## tungsten monocarbide [P6̄m2], Ar interstitial, Ar displaces one C atom and takes its lattice site, in equilibrium with Ar at 1 bar, neglecting compound formation
r2SCAN+rVV10 on rescaled r2SCAN geometries results
remark: not checked against measurements; the small cell strains the interstitial, raising its energy
common logarithm of the equilibrium Ar-to-host atom ratio in solid solution at 100 °C: -229.2
common logarithm of the equilibrium Ar-to-host atom ratio in solid solution at 400 °C: -130.0
common logarithm of the equilibrium Ar-to-host atom ratio in solid solution at 800 °C: -84.0